{"formula": "reaction Ti(CH3)2Cp2(g) + 4 SiHCl3(g) + 4 H2(g) → TiSi2(s) + 2 SiCl4(g) + 6 C2H4(g) + 4 HCl(g)", "xc": "CCSD(T) with measured sublimation enthalpies and rev-vdW-DF2's formation energy of the solid", "298 K reaction enthalpy [eV]": 3.80}
{"formula": "the reaction SiH3SiH* → SiH3* + SiH* on Si-terminated PtSi(011) (axes b < a < c)", "xc": "harmonic transition-state theory on rev-vdW-DF2", "remark": "this method missed its lab check on barriers", "log10 of the rate constant of the forward reaction in s⁻¹ at 200 °C": 8.1, "log10 of the rate constant of the forward reaction in s⁻¹ at 300 °C": 8.9, "log10 of the rate constant of the forward reaction in s⁻¹ at 400 °C": 9.5, "log10(k_rev/s⁻¹) at 300 °C, per site at unit coverages": 4.9}
{"formula": "O-precovered Ru(0001) (0.25 ML, hcp sites, 2×2)", "case": "Cl atom (bonded to 3 Ru of the surface) of reacted SiHCl3 (split into Cl2Si (on O and Ru), H (on Ru) and Cl (on Ru)), surface coverage 0.99 nm⁻²", "xc": "PBEsol ΔSCF on r2SCAN+rVV10 geometries", "remark": "its lab check passed, but had no case like this; other products may be lower", "Fermi-referenced Cl 2p3/2 XPS binding energy calibrated to a single measured peak [eV]": 198.80}
{"formula": "the gas-phase dissociation WF2Cl2⁺ → WFCl2⁺ + F", "xc": "ωB97M-V//ωB97X-D3(BJ)", "remark": "not checked against measurements; a ground state's spin is unsure", "reaction energy for dissociation at 0 K [eV]": 5.06}
{"formula": "sinoite (Si2N2O)", "case": "boron–hydrogen defect pair (B_Si–H_i), lowest-energy configuration for each charge state", "xc": "DD-r2SCAN", "remark": "not checked against measurements", "(+/0) CTL above the VBM [eV]": 1.05, "linear pressure coefficient of ε(+1/0) − E_VBM [meV/GPa]": 57, "∂(E_CBM − ε(+1/0))/∂P [meV/GPa]": 7}
{"formula": "amorphous HfSiO4 network", "case": "reaction Hf-O + H2O → Hf-OH + H-O of one molecule with one Hf-O bond, breaking one 2.1 Å bond, chosen for its low saddle-point energy, between an attacked Hf with 5 O ligands and a leaving O linking 3 Hf at 97° and 108° to the bond", "xc": "rev-vdW-DF2 on r2SCAN+rVV10 geometries", "remark": "the same calculation in r2SCAN+rVV10 missed its lab check on reaction energies; a learned potential made the glass; the search is unsure in glasses with a metal; the attacked bond doesn't fully break", "product-state energy with the free molecule plus empty glass as the zero of energy (negative = more stable) [eV]": -0.72}
{"formula": "Al-terminated L12 Al3Zr(100) with a flat, clean surface", "case": "primitive 2D unit cell of the surface", "xc": "PBEsol + Boltzmann transport", "remark": "the same calculation in r2SCAN missed its lab check on pure metals", "non-specularity 1 − p of electron scattering (0 if specular)": 0.191, "surface-scattering contribution to the resistivity–thickness product per surface, thick-film limit [μΩ cm nm]": 3.45, "1 - p, unrelaxed (0 for a specular surface)": 0.195, "dρ/d(1/t) per surface in the thick-film limit for specularity parameter p = 0 [μΩ cm nm]": 18.07}
{"formula": "amorphous phase of In-Ga-Zn-O with 2:1:3 cation stoichiometry", "case": "O atom (neighbours Zn at 1.98 Å (which has 3 O), In at 2.09 Å (5 O), In at 2.16 Å (6 O), In at 2.23 Å (4 O); 2.53 Å from the defect) at an O vacancy holding one H (charge 0; as H on metal; the missing O was bonded to 2 In and 2 Zn; nearest metals Zn at 1.9 Å, In at 2.0 Å, Zn at 2.0 Å, In at 2.5 Å and In at 3.5 Å)", "xc": "r²SCAN", "remark": "a learned potential made the glass; it may ionize in a larger cell; this form is never the stable one in HSE06", "local s spin magnetization inside the PAW sphere [electrons]": 0.005, "p contribution to the atom's net spin in its projector augmented-wave (PAW) sphere [electrons]": 0.041}
{"formula": "a regular Si-Si bond near the interface of Si4O5N2 on Si(001)", "case": "1.0 Å into the Si from interface 1, total charge 0, reaction: Si-Si + HF → Si-F + H-Si", "xc": "r2SCAN + harmonic transition-state theory", "remark": "one path at one site in one model; only H's modes are counted; no tunnelling; not checked against measurements", "forward kinetic isotope effect, kH/kD, at 125 °C": 4.1, "forward kinetic isotope effect, kH/kD, at 400 °C": 2.5, "deuterium kinetic isotope effect (kH/kD) for the backward reaction at 125 °C": 2.0, "deuterium kinetic isotope effect (kH/kD) for the backward reaction at 400 °C": 1.6}
{"formula": "substitutional Rh on the Zr site in amorphous Ru50Zr50", "case": "site average", "xc": "RPBE on r2SCAN geometries", "remark": "the same calculation in r2SCAN missed its lab check; a learned potential made the glass; some hops end in hardly any well; only 1 site gave a value; sites were chosen for an easy hop of the host's atom", "ΔQ relative to Zr self-diffusion (ΔEm − Eb, vacancy mechanism, Eb > 0 for attraction) [eV]": 0.09}
{"formula": "sapphire (Al2O3)", "case": "phosphorus at the oxygen position (P_O), defect charge +5, off-center P resembling an interstitial next to a vacancy, scattering by free carriers excluded, 1e20 defects per cm³, mean over crystal directions", "xc": "PBEsol (partly with r2SCAN force constants) + T-matrix and Boltzmann transport", "remark": "the same calculation in r2SCAN missed its lab check on dopants that give free carriers; the defect's scattering is probably a little low", "κL (300 K, boundary MFP 20 nm) [W/(m·K)]": 8.65, "κL (300 K, boundary MFP 100 nm) [W/(m·K)]": 12.5, "κL (300 K, boundary MFP 1000 nm) [W/(m·K)]": 17.9}
{"formula": "perovskite LaScO3", "case": "(111) film at -2% biaxial strain, space group P21/c", "xc": "r2SCAN+rVV10", "remark": "not checked against measurements", "mean bond distance around La [angstrom]": 2.506, "minimum first-shell bond length R_min of La [angstrom]": 2.361, "effective coordination number (ECN) of lanthanum": 6.7, "maximum displacement of lanthanum atoms from their ideal sites [angstrom]": 0.27, "mean bond distance around Sc [angstrom]": 2.083, "minimum first-shell bond length R_min of Sc [angstrom]": 2.070}
{"formula": "Ni4 cluster adsorbed on clean MgO(100)", "case": "most stable 3D or vertical isomer", "xc": "r2SCAN+rVV10", "shortest Ni-Ni distance in the cluster [angstrom]": 2.24, "distance to the nearest surface O atom [angstrom]": 1.89, "cluster net charge from Bader analysis [e]": -0.29, "Hirshfeld net spin population N↑ − N↓ of the cluster [μ_B]": 3.9, "adhesion energy of the cluster to the support, without cluster relaxation energy (positive = attractive) [eV]": 3.52}
{"formula": "bare amorphous InGaZnO4", "case": "Cl atom (bonded to Al, and to In of the surface) of intact adsorbed AlCl3, coverage 0.86 per nm²", "xc": "r2SCAN+rVV10", "remark": "one small patch, and a learned potential made the glass", "bond distance R(Cl–Al) [angstrom]": 2.34, "Cl–In bond length to the surface [angstrom]": 2.59, "height z (z = 0 at the top heavy atom of the adsorbate-free surface) [angstrom]": 0.7}
{"formula": "isolated neutral Rh–Pd atom pair", "case": "lowest-energy state found, classical scattering from the repulsive branch, Pd incident on Rh at rest, as a function of laboratory energy", "xc": "scalar-relativistic r2SCAN", "remark": "not checked against measurements", "stopping cross section due to elastic nuclear collisions at 203 eV [eV Å²]": 482, "stopping cross section due to elastic nuclear collisions at 610 eV [eV Å²]": 945, "stopping cross section due to elastic nuclear collisions at 2034 eV [eV Å²]": 1850, "stopping cross section due to elastic nuclear collisions at 6102 eV [eV Å²]": 3060}
{"formula": "gaseous WFCl", "case": "name: chlorofluorotungsten", "xc": "PBE0-D3(BJ)//ωB97X-D3(BJ)", "remark": "not checked against measurements; includes a large, rough spin-orbit shift; a ground state's spin is unsure", "vertical ionisation energy (VIE) [eV]": 8.18}
{"formula": "amorphous Si3N4 with 4.3×10¹⁴ cm⁻² NH2 and 4.3×10¹⁴ cm⁻² NH", "case": "(cyclopentadienyl)trimethoxohafnium adsorbed on a full inhibitor layer of acetylacetone (enol) (bound by Hacac + NH2* → C5H7O2* + NH3; 3.4 per nm²), 1.16 nm² of surface per supercell", "xc": "optB88-vdW//r2SCAN+rVV10", "remark": "not checked against measurements; one patch of a glass that a learned potential made; the slab has a lower form", "molecular adsorption energy, E(surface + molecule) − E(surface) − E(molecule) [eV]": -1.10}
{"formula": "HfO2", "sg": "P2_1/c", "case": "baddeleyite, a < b < c, β = 100°, uniaxial strain perpendicular to (100), transverse lattice vectors fixed", "xc": "r²SCAN", "remark": "past the first instability in r2SCAN", "relative change in volume ΔV/V0 under 12% tensile strain [%]": 12.0, "relative change in volume ΔV/V0 under 12.4% tensile strain [%]": 12.4}
{"formula": "GaAs", "sg": "F-43m", "case": "interstitial Cu at the As core of the 90° Shockley partial, Burgers vector 1/6⟨112⟩, line along ⟨110⟩, glide plane (111), core structure: glide set, with the double-period reconstruction, one defect per 16.0 Å of line", "xc": "r²SCAN", "shortest interatomic distance to Cu at the core in charge state -1 [angstrom]": 2.29, "q_Löwdin(Cu) at the dislocation core, defect charge q = -1 [e]": 0.79, "distance of the lowest-energy site from the dislocation core centre, charge state -1 [angstrom]": 1.4, "ΔV/V (Voronoi) of its most favorable site in the clean core (q = -1) [%]": 1.8}
{"formula": "the gas-phase reaction RuCp(allyl)(CO) + H2 → RuCpH(CO) + propene", "xc": "transition-state theory on ωB97M(2)//PBE0-D3(BJ)", "remark": "not checked against measurements; oxidative addition wasn't searched", "log10 of the rate per molecule in s⁻¹ at a co-reactant partial pressure of 100 Pa and 200 °C": -17.6, "log10 of the rate per molecule in s⁻¹ at a co-reactant partial pressure of 100 Pa and 300 °C": -13.7, "log10 of the rate per molecule in s⁻¹ at a co-reactant partial pressure of 100 Pa and 400 °C": -11.0}
{"formula": "amorphous phase of In-Ga-Zn-O with 2:1:2 cation stoichiometry", "case": "In atom (bonded to 5 O at 2.06 to 2.23 Å), quenched sample no. 4, free of defects", "xc": "HSE06 on r2SCAN geometries", "remark": "such values missed their lab check, which had only other elements; a learned potential made the glass", "¹¹⁵In quadrupole coupling C_Q (eQV_zz/h) [MHz]": 90}
{"formula": "first intermediate in the aqueous cleavage of the Si-N bond of Si(NH2)2(OH)-NHSiH3 (a cluster model of silicon nitride) by water", "case": "3 further explicit waters, in pure water, associative path; at this point: adduct", "xc": "ωB97M-V/SMD//B3LYP-D4", "Wiberg bond order (WBO) of the silicon–nitrogen bond to the leaving group": 0.72, "IAO charge on the central Si atom [e]": 1.73, "intrinsic atomic orbital (IAO) charge of the departing nitrogen [e]": -1.19}
{"formula": "Co(0001) with 1.2 Cl/nm² on the terrace", "case": "etch step *CoCl2 + *Cl → CoCl3(g) (the Co is an adatom, and takes Cl from the terrace), periodic surface cell, 0.84 nm² in area", "xc": "r2SCAN+rVV10", "remark": "the open-shell product is less sure", "ZPVE correction to the reaction energy to the isolated products [eV]": -0.02}
{"formula": "AlN in the flat-layer P6_3/mmc-type hexagonal structure (planarity imposed), with Mg on 8.33% and Ti on 8.33% of cation sites", "case": "stress-free, Al40Mg4Ti4N48 SQS supercell, one configuration", "xc": "r²SCAN", "remark": "not checked against measurements", "energy relative to the wurtzite phase [meV per formula unit]": 142.3}
{"formula": "polar o-Hf0.5Zr0.5O2 with 6.25% of the cations replaced by Lu and 1.56% of the O sites left vacant as compensation", "case": "(001) film, +2% biaxial strain, Hf15Zr15Lu2O63 SQS cell, single domain, axis 1 = long axis, axis 3 ∥ P (fluorite reference)", "xc": "r2SCAN+rVV10", "remark": "not checked against measurements", "d33,f (clamped film, out-of-plane) [pm/V]": -5.49}
{"formula": "carbon adatom on free-standing single-layer 1T-HfS2", "xc": "HSE06", "remark": "the same atoms are lower as another defect; such sites, shapes and spins missed their lab check", "overall spin moment when the charge is 0 [μ_B]": 0.0, "nearest-neighbour C–S distance in charge state 0 [angstrom]": 1.76, "q_Bader(C), charge state 0 [e]": -0.91}
{"formula": "CuCl2(001)", "case": "reaction Cu* + en(g) → Cu(en)* (en = ethylenediamine) at a top Cu atom (originally bonded to 4 Cl), 1.67 nm² cell", "xc": "RPBE//r2SCAN+rVV10", "remark": "not checked against measurements; a lower magnetic state may exist; its electronic state is in doubt", "reaction energy of the ligand's uptake [eV]": -0.22}
{"formula": "cleavage of the Ga–O bond by aqueous H2PO4⁻ in the Ga(OH)2(H2O)-OGa(OH)2(H2O) cluster model of Ga2O3", "case": "3 additional explicit waters, etchant concentration 1 mol/L, via initial coordination of the entering group to the metal", "xc": "ωB97M-V/C-PCM//B3LYP-D4", "remark": "this method missed its lab check; the change with temperature is unreliable; the metal has fewer neighbors than in many solids, so may react far more easily than its film; the metal may hold too few waters; ωB97M-V's barriers on metals are below measured ones; forms with a further bridge, which can be much lower, were left out", "log10(k_Eyring/s⁻¹) per bond at 80 °C with 1 mol/L etchant": 9.4, "log10(k_Eyring/s⁻¹) per bond at 160 °C with 1 mol/L etchant": 10.0}
{"formula": "near-interface V_O at Si(001)/SiO2, interface model 2", "case": "1.4 Å into the Si from interface 1, total charge 0, reaction: Si-Si + HF → Si-F + H-Si", "xc": "r²SCAN", "remark": "one path at one site in one model; may include a change elsewhere in the stack; not checked against measurements", "energy of the initial state with respect to the neutral site plus free HF [eV]": -0.30, "energy of the transition state with respect to the neutral site plus free HF [eV]": 1.19, "EFS relative to neutral site + HF(g) [eV]": -0.73}
{"formula": "aniline adsorbed on α-cristobalite SiO2(101) with 2.4 OSiMe3 and 2.4 OH per nm²", "case": "molecularly adsorbed at 0.61 per nm²", "xc": "rev-vdW-DF2//r2SCAN+rVV10", "remark": "not checked against measurements; distant slab atoms move, so it may depend on the cell's size; one of several forms of this termination", "E_slab+ads − E_slab − E_ads,free [eV]": -0.76}
{"formula": "pristine rhodium (111) substrate", "case": "O atom (bonded to O, and to Rh of the surface; one of 2 alike) of intact adsorbed O3, surface coverage 1.01 nm⁻²", "xc": "r2SCAN on r2SCAN+rVV10 geometries", "remark": "at best metastable, as a reacted form is lower", "initial-state Bader charge of O (no core hole) [e]": -0.39, "Q_Bader of O (final state, incl. core-hole charge) [e]": -0.31, "adsorbate Bader electron gain in the core-hole state (overstates charge transfer)": 0.80}
{"formula": "aqueous conversion of [Cu(C2O4)(H2O)]⁻ (distorted T-shaped, singlet, ligand bound by 2 carboxyl O) to [Cu(C2O4)(H2O)2]⁻ (tetrahedral, singlet, ligand bound by 2 carboxyl O)", "case": "balanced by liquid water; ligand, in any protonation state: oxalate", "xc": "PBE0-D3(BJ)/SMD//B3LYP-D4 with no outer waters", "remark": "not checked against measurements", "standard Gibbs energy change at 25 °C [kJ mol⁻¹]": 15.4}